Simulation summary

Ge-H bond cleavage in Ge(GeH3)2(SiH3)-H (SiGe cluster model) by aqueous OH⁻, 3 further explicit waters, etchant at 1 mol/L, an alternative to the lowest path found, direct path with no adduct | r2SCAN-D4/SMD//B3LYP-D4 (remark: this method missed its lab check; ωB97M-V's barriers for Ge and SiGe are far above those from measured etch rates) | overall free-energy barrier ΔG‡ (25 °C, largest climb from the reactants or any earlier minimum): 121.5 kJ mol⁻¹
arsenic replacing one aluminum atom in the outermost layer of the (110) surface of NiAl terminated by aluminum and nickel | BEEF-vdW on rescaled rev-vdW-DF2 geometries (remark: the same calculation in rev-vdW-DF2 missed its lab check on pure metals) | substitution energy E_sub with AsH3 gas minus 3/2 H2 as the As reservoir and solid Al as the Al reservoir: -0.49 eV | ΔE_seg (this site minus the equivalent site at 4.2 Å depth): -1.53 eV
bare W(110), tetraisopropoxohafnium adsorbed on a full inhibitor layer of acetic acid (bound by AcOH → C2H3O2* + ½ H2; 7.4 per nm²), less one molecule per cell,, 1.48 nm² cell, gas at 10 Pa | transition-state theory on r2SCAN+rVV10 (remark: not checked against measurements; with estimated vibrations) | log₁₀ of the equilibrium fractional surface coverage of the undissociated molecule at 250 °C, reactions excluded: -9.5
a-SiO2, reaction Si-O + HBr → Si-Br + H-O of one molecule with one Si-O bond, at one 1.62 Å bond picked as typical, with the attacked Si bonded to 4 O, and the leaving O to 2 Si at an angle of 128° to the bond | PBE0-D3(BJ) on r2SCAN+rVV10 geometries (remark: not checked against measurements; a learned potential made the glass) | E(pre-reaction complex) − E(empty glass) − E(free molecule): 0.65 eV